Simulation summary

| Crystal | System | Functional | Remark | log10(reaction probability per collision from the gas) at 300 °C, site blocking by the layer ignored |
|---|---|---|---|---|
| the reaction N2H4* → NH2NH* + H* on Mo(110) precovered with 2.7 CH2CHCH2 per nm² | 1.12 nm² cell | harmonic transition-state theory on optB88-vdW//rev-vdW-DF2 | the same calculation in rev-vdW-DF2 missed its lab check on clean surfaces' barriers; any barrier to entering the layer is left out | 0.0 |